Simulation summary

r²SCAN gives BiWO₄F (C2/m) a ⟨q_Bader⟩(Bi) of 2.21 e, a ⟨q_Bader⟩(W) of 2.97 e, a ⟨q_Bader⟩(O) of -1.11 e and a ⟨q_Bader⟩(F) of -0.76 e.
r²SCAN gives Lu₃Ni₂Ge₃ (Cmcm) a ⟨q_Bader⟩(Lu) of 1.59 e, a ⟨q_Bader⟩(Ni) of -0.75 e and a ⟨q_Bader⟩(Ge) of -1.09 e.
r²SCAN predicts that La₂Mg₇ (R3̄m) has a ⟨q_Bader⟩(La) of 0.96 e and a ⟨q_Bader⟩(Mg) of -0.20 e.
r²SCAN predicts that Pt₁₂In₃Bi (P4/mmm) has a ⟨q_Bader⟩(Pt) of -0.38 e, a ⟨q_Bader⟩(In) of 1.14 e and a ⟨q_Bader⟩(Bi) of 1.07 e.
r²SCAN gives BaMg₂N₂ (P3̄m1) a ⟨q_Bader⟩(Ba) of 1.28 e, a ⟨q_Bader⟩(Mg) of 1.64 e and a ⟨q_Bader⟩(N) of -2.28 e.
r²SCAN predicts that Zr₁₀CrSb₄As (I422) has a ⟨q_Bader⟩(Zr) of 0.97 e, a ⟨q_Bader⟩(Cr) of -1.04 e, a ⟨q_Bader⟩(Sb) of -1.72 e and a ⟨q_Bader⟩(As) of -1.84 e.
r2SCAN+rVV10 predicts that Rb₂GaSb₂ (Pnma) has a ⟨q_Bader⟩(Rb) of 0.76 e, a ⟨q_Bader⟩(Ga) of 0.09 e and a ⟨q_Bader⟩(Sb) of -0.80 e.
r2SCAN+rVV10 gives Li3TlTh2Te6 (C2/m) a ⟨q_Bader⟩(Li) of 0.91 e, a ⟨q_Bader⟩(Tl) of 0.40 e, a ⟨q_Bader⟩(Th) of 2.03 e and a ⟨q_Bader⟩(Te) of -1.20 e.
r²SCAN predicts that Sr₂CoAuN (P4/mmm) has a ⟨q_Bader⟩(Sr) of 1.36 e, a ⟨q_Bader⟩(Co) of 0.11 e, a ⟨q_Bader⟩(Au) of -1.29 e and a ⟨q_Bader⟩(N) of -1.55 e.
r²SCAN gives ZrNb₄Ru₅ (P4/mmm) a ⟨q_Bader⟩(Zr) of 1.53 e, a ⟨q_Bader⟩(Nb) of 1.14 e and a ⟨q_Bader⟩(Ru) of -1.21 e.
r²SCAN gives La₄MgCo (C2/c) a ⟨q_Bader⟩(La) of 0.54 e, a ⟨q_Bader⟩(Mg) of -0.76 e and a ⟨q_Bader⟩(Co) of -1.40 e.
r²SCAN gives Pd₅CuAs (P4/mmm) a ⟨q_Bader⟩(Pd) of -0.11 e, a ⟨q_Bader⟩(Cu) of 0.31 e and a ⟨q_Bader⟩(As) of 0.26 e.
r²SCAN gives Ni₃Sn₂Se₂ (R3̄m) a ⟨q_Bader⟩(Ni) of 0.02 e, a ⟨q_Bader⟩(Sn) of 0.59 e and a ⟨q_Bader⟩(Se) of -0.62 e.
r²SCAN gives Zr₃C₂Bi (P6₃/mmc) a ⟨q_Bader⟩(Zr) of 1.74 e, a ⟨q_Bader⟩(C) of -2.14 e and a ⟨q_Bader⟩(Bi) of -0.92 e.
r2SCAN+rVV10 predicts that BaB2Te2S6 (P-1) has a ⟨q_Bader⟩(Ba) of 1.55 e, a ⟨q_Bader⟩(B) of 1.77 e, a ⟨q_Bader⟩(Te) of 0.57 e and a ⟨q_Bader⟩(S) of -1.04 e.
r²SCAN predicts that ZnCoON (P4/nmm) has a ⟨q_Bader⟩(Zn) of 1.12 e, a ⟨q_Bader⟩(Co) of 1.51 e, a ⟨q_Bader⟩(O) of -1.17 e and a ⟨q_Bader⟩(N) of -1.47 e.
r²SCAN predicts that BaBe₂N₂ (I4/mcm) has a ⟨q_Bader⟩(Ba) of 1.40 e, a ⟨q_Bader⟩(Be) of 1.69 e and a ⟨q_Bader⟩(N) of -2.39 e.
r²SCAN predicts that SrLaPd₄In₂ (P6̄m2) has a ⟨q_Bader⟩(Sr) of 1.39 e, a ⟨q_Bader⟩(La) of 1.56 e, a ⟨q_Bader⟩(Pd) of -0.87 e and a ⟨q_Bader⟩(In) of 0.26 e.
r2SCAN+U predicts that Ba₂Cu₂AlF₁₁ (P3₂) has a ⟨q_Bader⟩(Ba) of 1.77 e, a ⟨q_Bader⟩(Cu) of 1.42 e, a ⟨q_Bader⟩(Al) of 2.63 e and a ⟨q_Bader⟩(F) of -0.82 e.
r²SCAN gives TbYO₂Te (P2₁/m) a ⟨q_Bader⟩(Tb) of 2.08 e, a ⟨q_Bader⟩(Y) of 2.13 e, a ⟨q_Bader⟩(O) of -1.42 e and a ⟨q_Bader⟩(Te) of -1.36 e.
r²SCAN predicts that Mn2Ru (Cmcm) has a ⟨q_Bader⟩(Mn) of 0.47 e and a ⟨q_Bader⟩(Ru) of -0.93 e.
r2SCAN+rVV10 predicts that rock salt LaSe (Fm3̄m) has a ⟨q_Bader⟩(La) of 1.54 e and a ⟨q_Bader⟩(Se) of -1.54 e.
r²SCAN predicts that Nd₅O₄(TeO₃)₂Cl₃ (C2/m) has a ⟨q_Bader⟩(Nd) of 2.23 e, a ⟨q_Bader⟩(Te) of 2.36 e, a ⟨q_Bader⟩(Cl) of -0.78 e and a ⟨q_Bader⟩(O) of -1.35 e.
r²SCAN gives Sc₂Cu (Cmcm) a ⟨q_Bader⟩(Cu) of -1.85 e.
r²SCAN predicts that LaMgZn₄ (P6/mmm) has a ⟨q_Bader⟩(La) of 1.45 e, a ⟨q_Bader⟩(Mg) of 1.54 e and a ⟨q_Bader⟩(Zn) of -0.75 e.
r²SCAN gives CrCoNiGa (F-43m) a ⟨q_Bader⟩(Cr) of 0.74 e, a ⟨q_Bader⟩(Co) of -0.36 e, a ⟨q_Bader⟩(Ni) of -0.56 e and a ⟨q_Bader⟩(Ga) of 0.18 e.
r²SCAN predicts that Sc3RhPdPtGa3 (P-6) has a ⟨q_Bader⟩(Sc) of 1.61 e, a ⟨q_Bader⟩(Rh) of -1.20 e, a ⟨q_Bader⟩(Pd) of -1.45 e, a ⟨q_Bader⟩(Pt) of -1.85 e and a ⟨q_Bader⟩(Ga) of -0.11 e.
r²SCAN predicts that BiBSe₃O₉ (P2₁/c) has a ⟨q_Bader⟩(Bi) of 2.12 e, a ⟨q_Bader⟩(B) of 2.43 e, a ⟨q_Bader⟩(Se) of 2.13 e and a ⟨q_Bader⟩(O) of -1.22 e.
r²SCAN gives Ca(PF₆)F (P1̄) a ⟨q_Bader⟩(Ca) of 1.73 e, a ⟨q_Bader⟩(P) of 4.01 e and a ⟨q_Bader⟩(F) of -0.82 e.
r²SCAN gives Th₃In₅ (Cmcm) a ⟨q_Bader⟩(Th) of 1.39 e and a ⟨q_Bader⟩(In) of -0.83 e.
r2SCAN+rVV10 gives EuGa₂Br₈ (C2/m) a ⟨q_Bader⟩(Eu) of 1.57 e, a ⟨q_Bader⟩(Ga) of 1.40 e and a ⟨q_Bader⟩(Br) of -0.55 e.
r²SCAN gives LuCoIr₂B₂ (Cmmm) a ⟨q_Bader⟩(Lu) of 1.73 e, a ⟨q_Bader⟩(Co) of -0.04 e, a ⟨q_Bader⟩(Ir) of -0.75 e and a ⟨q_Bader⟩(B) of -0.09 e.